DFT (PBEsol) gives CoTe (P6$_{3}$/mmc, hexagonal) a formation energy per atom of -0.13 eV atom⁻¹. Experimentally, it has a formation enthalpy of -37.6 kJ/mol (NiAs type, 298 K).

DFT (PBE) predicts that RuIr (P-3m1, trigonal) (remark: doubtful: it includes the strain energy of another functional's geometry) has a formation energy per atom of -0.01 eV atom⁻¹.